reaction of HF with SiH2(GeH3)2 in water to give SiH2F(GeH3) and GeH4, undissociated molecules at 1 mol/L in pure water, no explicit solvent; DLPNO-CCSD(T)/CBS//B3LYP-D4 plus ωB97M-V/SMD solvation (remark: checked against only a few measurements; the continuum hydrates HF too weakly); Gibbs energy of reaction at 25 °C -86.2 kJ/mol
an isolated pair of neutral Cu and I atoms, lowest electronic state found, relative to the separate atoms; scalar-relativistic Hartree-Fock (remark: not checked against measurements); interaction energy (0.3 Å apart) 9368.5 eV; interaction energy (0.35 Å apart) 6296.4 eV; interaction energy (0.4 Å apart) 4430.9 eV; interaction energy (0.45 Å apart) 3145.8 eV; interaction energy (0.5 Å apart) 2239.8 eV; interaction energy (0.6 Å apart) 1221.4 eV
amorphous InGaZnO4 with a low mass density of 5.53 g cm⁻³, O atom (bonded to 1 Ga and 2 Zn at 1.86 to 1.95 Å), defect-free, quenched sample 5; r2SCAN with semicore states (remark: such values missed their lab check; a learned potential made the glass); quadrupole coupling C_Q of ¹⁷O 3.48 MHz
indium phosphide (space group F-43m, #216), in tension along [111], other stresses relaxed; r²SCAN; volume change (at 1% tensile strain) 0.5 %; volume change (at 2.5% tensile strain) 1.4 %; volume change (at 5% tensile strain) 2.8 %; volume change (at 7.5% tensile strain) 4.5 %; volume change (at 10% tensile strain) 6.3 %; volume change (at 12.5% tensile strain) 8.2 %
amorphous In-Ga-Zn oxide (In:Ga:Zn = 1:1:2), O atom (bonded to 1 In, 1 Ga and 2 Zn; 2.72 Å from the defect) at interstitial H (charge -1; as a hydroxyl; nearest metals In at 2.5 Å, In at 2.6 Å, Zn at 2.6 Å, Zn at 2.8 Å and In at 2.9 Å); HSE06 on r2SCAN geometries (remark: such values missed their lab check; a learned potential made the glass; metals trap two of the electrons, and in HSE06 such forms are almost never as stable as charge +1); quadrupole coupling C_Q of ¹⁷O 2.36 MHz
ZnMe2 adsorbed on amorphous SiO2 with 4.1 OH per nm², coverage 0.69 per nm², intact; r2SCAN+rVV10 (remark: this method missed its lab check; one small patch, and a learned potential made the glass; the surface is metastable, as it has a lower form); adsorption energy (negative if bound) -0.65 eV
reaction Ti(CH3CH(CH3)O)(CH3C(CH3)O)* → Ti(CH3CH(CH3)O)* + CH3C(CH3)O* on Si-terminated C49-TiSi2(021) (axes a < c < b); r2SCAN+rVV10//rev-vdW-DF2 (remark: the same calculation in rev-vdW-DF2 missed its lab check; the surface itself rearranges); activation barrier from the adsorbed reactant 1.20 eV
amorphous In-Zn oxide (In:Zn = 1:1), In atom (bonded to 6 O at 2.15 to 2.39 Å), defect-free, quenched sample 1; LAK on r2SCAN geometries (remark: such values missed their lab check, which had only other elements; a learned potential made the glass); quadrupole coupling C_Q of ¹¹⁵In 145 MHz
Pca21-phase HfO2 doped with 12.5% Y and 6.25% Si (cation-site basis) and containing 3.12% compensating O vacancies (O-site basis), stress-free, one quasi-random Hf26Y4Si2O62 cell; GGA-PBEsol (remark: not checked against measurements; the polar phase is strongly distorted); lattice constant a 5.251 Å; lattice constant b 5.057 Å; lattice constant c 5.091 Å
amorphous In-Ga-Zn oxide (In:Ga:Zn = 1:4:1), Ga atom (bonded to 5 O at 1.87 to 2.02 Å), defect-free, quenched sample 1; LAK on r2SCAN geometries (remark: such values missed their lab check; a learned potential made the glass); quadrupole coupling C_Q of ⁷¹Ga 14.4 MHz
SiHF2 adsorbed on the Mo(110) surface; r2SCAN+rVV10//rev-vdW-DF2 (remark: the same calculation in rev-vdW-DF2 missed its lab check); formation energy (against HF(g), SiH4(g) and H2(g)) -4.44 eV
gaseous Al(OAc)3, name: tris(acetato)aluminium; PBE0-D3(BJ)//ωB97X-D3(BJ) (remark: not checked against measurements); vertical ionization energy 10.55 eV; adiabatic ionization energy (the cation is rearranged) 9.44 eV
t-HfO2 (112) slab in vacuum (P42/nmc, 8 cation layers), indexed on a 3.6 × 3.6 × 5.2 Å cell, with 3 H2O taken up on each face per 36 Å² cell; PBEsol on r2SCAN+rVV10 geometries (remark: not checked against measurements); energy of the crystal that it was cut from relative to the bulk monoclinic (P21/c) phase 134.8 meV per cation
one Ti atom replacing one Sc atom 4.8 Å under the Sc-terminated (010) face of ScSi, axes c < a < b; rev-vdW-DF2 (remark: this method missed its lab check on pure metals); substitution energy (Ti taken from solid Ti, Sc returned to solid Sc) 0.45 eV
amorphous phase of Si2N2O, reaction Si-N + NH3 → Si-NH2 + H-N of one molecule with one Si-N bond, at one 1.69 Å bond picked as typical, with the attacked Si bonded to 1 O and 3 N, and the leaving N to 3 Si at angles of 90° and 156° to the bond; PBE0-D3(BJ) on r2SCAN+rVV10 geometries (remark: not checked against measurements; a learned potential made the glass); energy of the molecule beside the bond before it reacts (relative to the free gas and the empty glass) 0.82 eV
the Si-terminated fluorite CoSi2(111) / 8.2 O atoms per nm² / Si-terminated fluorite CoSi2(111) junction, listed from the bottom up, close-packed rows parallel, the two leads aligned; PBEsol + Landauer transport (remark: the same calculation in r2SCAN missed its lab check on sharp joins of pure metals; an idealized interface; a lower structure may exist); specific resistance 4.38 fΩ m²; mean electron reflection probability 78.5 %; Landauer conductance per area 0.1795 ×10¹⁵ S/m²
zirconium diboride (space group P6/mmm, #191), Co diffusing interstitially; RPBE on r2SCAN geometries (remark: not checked against measurements; may not be converged with the cell's size); solution energy at the highest saddle (against bulk Co) 7.61 eV
NbI5 + SiH3 → NbI4 + SiH3I (abstraction, gas phase); ωB97X-D3(BJ); Hirshfeld charge on the Nb in the first product 0.40 e; Si-I distance (new bond in the second product) 2.42 Å; Si-I Mayer bond order (new bond in the second product) 1.14; Hirshfeld charge on the Si in the second product 0.28 e
bare ruthenium(0001), (cyclopentadienyl)tris(dimethylamido)hafnium adsorbed on a full inhibitor layer of trichloro(propyl)silane (bound by Si(nPr)Cl3 → SiC3H7Cl* + 2 Cl*; 1.3 per nm²), 1.57 nm² cell, gas at 10 Pa; transition-state theory on optB88-vdW//r2SCAN+rVV10 (remark: not checked against measurements; with estimated vibrations); log10 of the equilibrium fractional coverage by the intact molecule, ignoring reactions (250 °C) 0.0
copper dialuminide (space group I4/mcm, #140), random distribution of aluminum vacancies, 11.9 per 100 lattice sites, or 18% of the Al sites; GGA-PBEsol (remark: the lattice partly rebuilt itself on relaxing; a cell changed shape, which a film might not allow); root-mean-square displacement of the atoms from their lattice sites 0.97 Å; largest principal strain against the perfect crystal at equal volume (in any cell, uncertain by up to 2 points) 17.6 %
Ga2O3 (amorphous), Ga atom (bonded to 4 O; 3.84 Å from the defect) at an O vacancy (charge 0; the missing O was bonded to 3 Ga; nearest metals Ga at 1.3 Å, Ga at 1.8 Å, Ga at 1.9 Å, Ga at 3.2 Å and Ga at 3.4 Å); r²SCAN (remark: such values missed their lab check; a learned potential made the glass; includes a lasting rearrangement of the glass); quadrupole coupling C_Q of ⁷¹Ga -9.0 MHz; field-gradient asymmetry η 0.75
amorphous 10:1:1 indium-gallium-zinc oxide, In atom (bonded to 5 O at 2.05 to 2.23 Å), defect-free, quenched sample 2; r²SCAN (remark: such values missed their lab check, which had only other elements; a learned potential made the glass); quadrupole coupling C_Q of ¹¹⁵In 264 MHz; field-gradient asymmetry η 0.23
amorphous In-Ga-Zn oxide (In:Ga:Zn = 1:3:6), O atom (neighbours Ga at 1.86 Å (which has 4 O), Ga at 1.86 Å (4 O), Zn at 2.06 Å (4 O); 2.3 Å from the defect) at an O vacancy (charge +2; the missing O was bonded to 1 In, 1 Ga and 1 Zn; nearest metals Ga at 2.3 Å, Zn at 2.4 Å, In at 2.5 Å, Ga at 2.7 Å and Zn at 3.2 Å); r²SCAN (remark: not checked against measurements; a learned potential made the glass; without the cell's charged background, about 0.2 eV higher per unit of positive charge; with the core hole its sign may differ); initial-state O 1s binding-energy shift (relative to its element's mean in the defect-free film) 0.04 eV; initial-state O 1s binding-energy shift (relative to the same atom without the defect) 0.71 eV
short-circuited NbN(111)/Hf0.5Zr0.5O2(001)/NbN(111) capacitor with a polar Pca2_1 film and Nb-terminated electrodes, 8 cation planes thick, ordered alloy, rock-salt NbN strained to fit the film, abrupt single-domain model, polarization counted from cubic fluorite, at the interface that the polarization points toward; r2SCAN+rVV10 (remark: not checked against measurements; an electrode reconstructed; the film reconstructed here); distance from the film's outermost cations to the electrode's first plane 2.65 Å; buckling of the electrode's first plane 0.37 Å; Bader charge of the nearer half of the electrode 2.72 e/nm²; mean Bader charge of the film's outermost O -1.34 e; greatest height of the film's O beyond its outermost cations 1.40 Å
nickel monoaluminide (space group Pm-3m, #221), isolated 0.72 nm thick (100) slab, 5 atomic layers, both faces Al-terminated, with 6.1 N atoms/nm² adsorbed in an ordered layer on the top face; r²SCAN (remark: this method missed its lab check on elements' work functions); work function (mean of the top and bottom faces) 4.06 eV
amorphous indium gallium oxide with an atomic In:Ga ratio of 3:1, O atom (bonded to 3 In and 1 Ga; to 2 In and 1 Ga without the defect; 3.63 Å from the defect) at interstitial H (charge +1; as a hydroxyl; nearest metals In at 2.5 Å, In at 2.7 Å, In at 2.7 Å, In at 2.9 Å and In at 3.0 Å); LAK on r2SCAN geometries (remark: such values missed their lab check; a learned potential made the glass; includes a lasting rearrangement of the glass); quadrupole coupling C_Q of ¹⁷O 3.98 MHz
gaseous methoxo(methyl)bis(methylcyclopentadienyl)zirconium (Zr(MeCp)2Me(OMe)), C atom (bonded to 3 H and C; one of 2 alike), isolated molecule; r2SCAN+rVV10; bond length C-H 1.09 Å; bond length C-C 1.49 Å
isolated neutral Rb–Pb diatomic system, lowest electronic state found, classical scattering by the repulsive part of the potential, by centre-of-mass energy; scalar-relativistic ωB97M-V (remark: not checked against measurements); momentum-transfer cross section (at 100 eV) 5.76 Å²; momentum-transfer cross section (at 300 eV) 3.59 Å²; momentum-transfer cross section (at 1000 eV) 2.02 Å²; momentum-transfer cross section (at 3000 eV) 1.10 Å²
gas-phase dissociative electron attachment e⁻ + ZrCp → Zr + Cp⁻; r2SCAN-D4//ωB97X-D3(BJ) (remark: not checked against measurements; a ground state's spin is unsure; an atom's spin-orbit lowering may be too small); thermochemical threshold energy at 0 K 2.60 eV
polar orthorhombic (Pca21) ZrO2 with Ti on 6.25% of the cation sites, (001) film at 0% biaxial strain, one quasi-random Zr30Ti2O64 cell, lowest unconstrained path found for polarization reversal in 32 formula units; r²SCAN (remark: not checked against measurements); switching barrier 25.4 meV per formula unit
gaseous GeCpMe3, name: (cyclopentadienyl)trimethylgermane; ωB97X-D3(BJ); zero-point energy 5.292 eV
a free-standing (110) film of 6 cation layers cut from tetragonal (P42/nmc) Hf0.5Zr0.5O2, indexed on a 3.6 × 3.6 × 5.2 Å cell, Hf and Zr in alternate planes, with 1 NH3 taken up on each face per 26 Å² cell; LDA on r2SCAN+rVV10 geometries (remark: not checked against measurements; it may have no barrier to the lower form; only metastable); surface energy (mean of both faces, relative to the crystal and free NH3 at 0 K) 1.1 J/m²; energy relative to the bulk monoclinic (P21/c) phase and free NH3 at 0 K 381.4 meV per cation; energy change from the bare film (per NH3 taken up, negative if favorable) -1.802 eV